We ran dielectric-dependent range-separated hybrid r²SCAN on Sn_Te point defect in suspended monolayer 2H-MoTe₂ (remark: a charge is only barely stable) and found that its most stable charge state for EF at midgap is 0.00 e, its upper limit of the stable charge-state range is 1 e and its lower end of the range of stable charges is -2 e.
We ran r²SCAN+rVV10 on interstitial O inside the layer in free-standing monolayer 2H-MoS2 and found that its most stable charge state for EF at midgap is 0.00 e.
We ran r²SCAN+rVV10 on silicon interstitial embedded in the layer of an unsupported 2H-WS₂ monolayer and found that its most stable charge state for EF at midgap is 0.00 e.
When free-standing 2H-WSe₂ ML with Nb at one W site and an H atom adsorbed beside it is calculated with r²SCAN+rVV10, the most stable charge state for EF at midgap is 0.00 e.
When Si_ad on free-standing ML h-BN is calculated with rev-vdW-DF2, the most stable charge state for EF at midgap is 0.00 e.